First-principles data

W$_2$O$_5$I$_2$ (C2/c) by r²SCANh -> theoretical smallest valence-to-conduction band separation at the same k-point 1.09 eV, theoretical band gap in the presence of spin-orbit coupling 0.83 eV, energy above the convex hull of competing phases 14 meV per atom
wadsleyite (magnesium orthosilicate) (Imma) by HSE -> theoretical smallest valence-to-conduction band separation at the same k-point 6.64 eV [measured: Mg2SiO4 (forsterite, Pnma): band gap 8.8 eV]
Mn$_3$HTe$_2$Br (P222$_1$) by HSE -> theoretical smallest valence-to-conduction band separation at the same k-point 0.94 eV
SrHf(BO$_3$)$_2$ (R3) by PBE0 -> theoretical smallest valence-to-conduction band separation at the same k-point 7.75 eV, theoretical band gap in the presence of spin-orbit coupling 7.67 eV, density ρ 5.20 g/cc, energy above the convex hull of competing phases -15 meV per atom
trirutile magnesium bismuthate by r²SCAN -> theoretical smallest valence-to-conduction band separation at the same k-point 0.08 eV [measured: optical gap 1.8 eV (diffuse reflectance)]
tetragonal germanium dioxide by HSE -> theoretical smallest valence-to-conduction band separation at the same k-point 3.82 eV, density ρ 6.25 g/cc, energy above the convex hull of competing phases -457 meV per atom [measured: optical gap 5.35 eV (rutile, direct-allowed transition), density 6.239 g/cm³ (α, tetragonal, 293 K)]
lithium hexafluorosilicate (P321) by HSE -> theoretical smallest valence-to-conduction band separation at the same k-point 11.03 eV
Al4SbAs3 (P-43m) by HSE -> theoretical smallest valence-to-conduction band separation at the same k-point 1.36 eV
CuHfVO$_5$ (P$\bar{1}$) by r²SCAN -> theoretical smallest valence-to-conduction band separation at the same k-point 0.23 eV
Cu3NiO5 (P-1) by r²SCAN+U -> theoretical smallest valence-to-conduction band separation at the same k-point 0.55 eV
magnesium metaborate (I$\bar{4}$) by HSE -> theoretical smallest valence-to-conduction band separation at the same k-point 8.87 eV
ZnCoSe$_2$ (P$\bar{4}$m2) by r²SCAN+rVV10 -> theoretical smallest valence-to-conduction band separation at the same k-point 1.21 eV